Simulation summary

W4Rh5Zn [P4/mmm] was studied in PBEsol, where its bulk modulus equals 288 GPa. HfIrMn₃Ti₃ [Pmmm] was studied in PBEsol, where its bulk modulus equals 201 GPa. Within PET-MAD-S 1.6 (machine-learned potential), CHf₃SiTa [Aem2] is found to have a bulk modulus of 160 GPa. Within PBEsol, HfIr₅Ta₄ [P4/mmm] is found to have a bulk modulus of 283 GPa. IrPt₃Si₄ [Pm] was studied in PET-OMat-S (machine-learned potential), where its bulk modulus equals 188 GPa. CoCu₃NiRuW₂ [C2/m] was studied in r2SCAN, where its bulk modulus equals 232 GPa. Al₂BaO₈Ti₂ [P3̄] was studied in rigid-ion Morse (force field), where its bulk modulus equals 66 GPa. Within PET-MAD-S 1.6 (machine-learned potential), HfIr₂Sc [P4/mmm] is found to have a bulk modulus of 158 GPa.